First-principles data

When I2 In1 [Pnna, No. 52] is calculated with r2SCAN+rVV10, the pressure coefficient of the band gap dE_g/dP is -328 meV/GPa, the calculated change in band gap per unit volumetric strain is 4.53 eV, the calculated derivative of the smallest direct gap with respect to ln V is 4.62 eV and the bulk modulus −V(∂P/∂V) is 13.8 GPa.
We ran r2SCAN+rVV10 on SrTe2 [I4/mcm] and found that its pressure coefficient of the band gap dE_g/dP is -16.6 meV/GPa, its calculated change in band gap per unit volumetric strain is 0.60 eV, its calculated derivative of the smallest direct gap with respect to ln V is -0.53 eV and its bulk modulus −V(∂P/∂V) is 36.4 GPa.
We ran r2SCAN+rVV10 on Ba3 Ge1 O1 [Imma, No. 74] and found that its pressure coefficient of the band gap dE_g/dP is -26.1 meV/GPa, its calculated change in band gap per unit volumetric strain is 1.11 eV, its calculated derivative of the smallest direct gap with respect to ln V is 1.11 eV and its bulk modulus −V(∂P/∂V) is 42.6 GPa.
When Ba4 In1 O8 Ta1 [Cmmm, No. 65] is calculated with r2SCAN, the pressure coefficient of the band gap dE_g/dP is -19.6 meV/GPa, the calculated change in band gap per unit volumetric strain is 2.17 eV, the calculated derivative of the smallest direct gap with respect to ln V is 0.37 eV and the bulk modulus −V(∂P/∂V) is 111 GPa.